First-principles data

formula & system & functional & remark & result \\
\hline
Ge filling a single Ni vacancy 4.4 Å beneath the δ-Ni$_2$Si(100) surface with Ni termination & axes b < a < c & rev-vdW-DF2 & this method missed its lab check on pure metals; the clean slab may be magnetic & substitution energy (Ge taken from solid Ge, Ni returned to ferromagnetic solid Ni) 2.25 eV \\
As in place of one Si atom in the top plane of the Si-terminated Mo3Si(110) surface & - & rev-vdW-DF2 & this method missed its lab check on pure metals & substitution energy (As taken from gaseous AsH3 minus 3/2 H2, Si returned to solid Si) -1.49 eV; segregation energy (from the like site 3.2 Å deep, negative if this site is favored) -1.74 eV \\
Al/Ru-terminated RuAl(110) with one outermost Al atom replaced by Br & Br relaxes off the site & rev-vdW-DF2 & this method missed its lab check on pure metals & substitution energy (Br taken from gaseous HBr minus ½ H2, Al returned to solid Al) 0.95 eV; segregation energy (from the like site 4.2 Å deep, negative if this site is favored) -3.32 eV \\
Cu(100) with one Cu atom 5.4 Å below the surface replaced by N & N relaxes off the site & RPBE on rescaled rev-vdW-DF2 geometries & the same calculation in rev-vdW-DF2 missed its lab check on pure metals & substitution energy (N taken from gaseous NH3 minus 3/2 H2, Cu returned to solid Cu) 3.77 eV \\
substitutional N atom in the top layer of Ru(10$\bar{1}$1) & N relaxes off the site & BEEF-vdW on rescaled rev-vdW-DF2 geometries & the same calculation in rev-vdW-DF2 missed its lab check on pure metals & substitution energy (N taken from gaseous NH3 minus 3/2 H2, Ru returned to solid Ru) 1.06 eV; segregation energy (from the like site 4.4 Å deep, negative if this site is favored) -3.11 eV \\
Ta in place of one Mo atom 2.3 Å below the stepped Mo(321) surface & - & RPBE on rescaled rev-vdW-DF2 geometries & the same calculation in rev-vdW-DF2 missed its lab check on pure metals & substitution energy (Ta taken from solid Ta, Mo returned to solid Mo) -0.50 eV; segregation energy (from the like site 4.0 Å deep, negative if this site is favored) -0.01 eV \\
Ge_Zr in ZrSi$_2$(021) (Si-terminated, site depth 4.3 Å) & axes c < a < b & rev-vdW-DF2 & this method missed its lab check on pure metals & substitution energy (Ge taken from solid Ge, Zr returned to solid Zr) 4.62 eV \\
Al-terminated Al$_3$Ta(110) surface with one Al atom at 5.3 Å depth replaced by Ru & - & rev-vdW-DF2 & this method missed its lab check on pure metals & substitution energy (Ru taken from solid Ru, Al returned to solid Al) 0.74 eV \\
single Mg-for-Si substitution in the terminating Si plane of IrSi(011) & axes b < a < c & r²SCAN+rVV10 on rescaled rev-vdW-DF2 geometries & the same calculation in rev-vdW-DF2 missed its lab check on pure metals & substitution energy (Mg taken from solid Mg, Si returned to solid Si) 0.34 eV \\
Si-terminated TaSi$_2$(10$\bar{1}$2) surface with one Si atom at 1.9 Å depth replaced by N & N relaxes off the site & r²SCAN+rVV10 on rescaled rev-vdW-DF2 geometries & the same calculation in rev-vdW-DF2 missed its lab check on pure metals & substitution energy (N taken from gaseous NH3 minus 3/2 H2, Si returned to solid Si) 2.21 eV; segregation energy (from the like site 4.2 Å deep, negative if this site is favored) -0.97 eV \\
Ru in place of one Si atom 1.5 Å below the Si-terminated CoSi2(111) surface & - & BEEF-vdW on rescaled rev-vdW-DF2 geometries & the same calculation in rev-vdW-DF2 missed its lab check on pure metals; the thin clean slab is slightly more stable with its upper planes slid & substitution energy (Ru taken from solid Ru, Si returned to solid Si) 0.69 eV; segregation energy (from the like site 6.1 Å deep, negative if this site is favored) 0.32 eV \\
Si-terminated (112) slab of tetragonal MoSi$_2$ with O substituted at one Si site 4.4 Å below the surface & O relaxes off the site & r²SCAN+rVV10 on rescaled rev-vdW-DF2 geometries & the same calculation in rev-vdW-DF2 missed its lab check on pure metals & substitution energy (O taken from gaseous H2O minus H2, Si returned to solid Si) 3.61 eV \\
C substituting for one Si atom at a depth of 2.8 Å in Si/Ti-terminated C54-TiSi$_2$(131) & axes a < b < c, C relaxes off the site & RPBE on rescaled rev-vdW-DF2 geometries & the same calculation in rev-vdW-DF2 missed its lab check on pure metals & substitution energy (C taken from gaseous CH4 minus 2 H2, Si returned to solid Si) 4.06 eV; segregation energy (from the like site 4.6 Å deep, negative if this site is favored) -0.34 eV \\
substitutional H atom in the top layer of Ir(111) & H sits at the side of the vacancy, whose formation is included & r²SCAN+rVV10 on rescaled rev-vdW-DF2 geometries & the same calculation in rev-vdW-DF2 missed its lab check on pure metals & substitution energy (H taken from gaseous ½ H2, Ir returned to solid Ir) 1.04 eV; segregation energy (from the like site 4.4 Å deep, negative if this site is favored) -1.03 eV \\
Mo in place of one Rh atom 1.8 Å below the Rh(100) surface & - & r²SCAN+rVV10 on rescaled rev-vdW-DF2 geometries & the same calculation in rev-vdW-DF2 missed its lab check on pure metals & substitution energy (Mo taken from solid Mo, Rh returned to solid Rh) -1.30 eV; segregation energy (from the like site 3.7 Å deep, negative if this site is favored) -0.50 eV \\
Si-terminated PtSi(011) surface with one Si atom at 1.9 Å depth replaced by N & axes b < a < c, N relaxes off the site & RPBE on rescaled rev-vdW-DF2 geometries & the same calculation in rev-vdW-DF2 missed its lab check on pure metals; metastable, as a structure with a displaced host atom lies lower & substitution energy (N taken from gaseous NH3 minus 3/2 H2, Si returned to solid Si) 3.55 eV \\
Ga_Ni in NiSi$_2$(111) (Si-terminated, site depth 3.8 Å) & - & RPBE on rescaled rev-vdW-DF2 geometries & the same calculation in rev-vdW-DF2 missed its lab check on pure metals & substitution energy (Ga taken from gaseous GaH3 minus 3/2 H2, Ni returned to ferromagnetic solid Ni) 2.03 eV \\
Ge in place of one Ta atom 4.6 Å below the Ta(110) surface & - & RPBE on rescaled rev-vdW-DF2 geometries & the same calculation in rev-vdW-DF2 missed its lab check on pure metals & substitution energy (Ge taken from solid Ge, Ta returned to solid Ta) -0.28 eV \\
Al/Sc-terminated Al$_3$Sc(111) with one Al atom 4.9 Å below the surface replaced by Sc & - & RPBE on rescaled rev-vdW-DF2 geometries & the same calculation in rev-vdW-DF2 missed its lab check on pure metals & substitution energy (Sc taken from solid Sc, Al returned to solid Al) 0.75 eV \\
Mg substituting for one Rh atom at a depth of 0.2 Å in Al/Rh-terminated RhAl(110) & Mg relaxes off the site & rev-vdW-DF2 & this method missed its lab check on pure metals & substitution energy (Mg taken from solid Mg, Rh returned to solid Rh) 0.84 eV; segregation energy (from the like site 4.3 Å deep, negative if this site is favored) -1.87 eV \\
Al on W's site in amorphous WSi2 & mean over sites & r2SCAN & not checked against measurements; a learned potential made the glass & substitution energy (against bulk Al and bulk W) 1.08 eV \\
Ga in place of one Pd atom 1.9 Å below the Pd(100) surface & - & BEEF-vdW on rescaled rev-vdW-DF2 geometries & the same calculation in rev-vdW-DF2 missed its lab check on pure metals & substitution energy (Ga taken from gaseous GaH3 minus 3/2 H2, Pd returned to solid Pd) -3.48 eV; segregation energy (from the like site 3.9 Å deep, negative if this site is favored) -0.05 eV \\
substitutional Sn at the Ni site 1.7 Å below the Ni/Si-terminated NiSi(111) surface & axes b < a < c, Sn relaxes off the site & BEEF-vdW on rescaled rev-vdW-DF2 geometries & the same calculation in rev-vdW-DF2 missed its lab check on pure metals; metastable, as the impurity lies over 1 eV lower away from the site & substitution energy (Sn taken from solid α-Sn, Ni returned to ferromagnetic solid Ni) 2.72 eV \\
W(110) with one W atom 2.2 Å below the surface replaced by Sb & - & rev-vdW-DF2 & this method missed its lab check on pure metals & substitution energy (Sb taken from gaseous SbH3 minus 3/2 H2, W returned to solid W) 0.89 eV; segregation energy (from the like site 4.4 Å deep, negative if this site is favored) 0.19 eV \\
Ag in place of one W atom 1.2 Å below the Si-terminated tetragonal WSi2(112) surface & Ag relaxes off the site & r²SCAN+rVV10 on rescaled rev-vdW-DF2 geometries & the same calculation in rev-vdW-DF2 missed its lab check on pure metals & substitution energy (Ag taken from solid Ag, W returned to solid W) 2.55 eV; segregation energy (from the like site 5.1 Å deep, negative if this site is favored) -1.02 eV \\
C in place of one Ti atom 4.2 Å below the Al-terminated γ-TiAl(110) surface & indices of the four-atom cell, C relaxes off the site & BEEF-vdW on rescaled rev-vdW-DF2 geometries & the same calculation in rev-vdW-DF2 missed its lab check on pure metals & substitution energy (C taken from gaseous CH4 minus 2 H2, Ti returned to solid Ti) 2.80 eV \\
O_Ni in NiAl(100) (Al-terminated, site depth 4.3 Å) & O relaxes off the site & RPBE on rescaled rev-vdW-DF2 geometries & the same calculation in rev-vdW-DF2 missed its lab check on pure metals; the clean slab may be magnetic & substitution energy (O taken from gaseous H2O minus H2, Ni returned to ferromagnetic solid Ni) 1.54 eV \\
Tl substituted at the Pd position in non-crystalline Pd$_{78}$Cu$_6$Si$_{16}$ & mean over sites & r2SCAN & not checked against measurements; a learned potential made the glass & substitution energy (against bulk Tl and bulk Pd) 0.58 eV \\
Al-terminated Al$_3$Ti(110) surface with one Al atom at 5.4 Å depth replaced by Sn & - & r²SCAN+rVV10 on rescaled rev-vdW-DF2 geometries & the same calculation in rev-vdW-DF2 missed its lab check on pure metals & substitution energy (Sn taken from solid α-Sn, Al returned to solid Al) 0.43 eV \\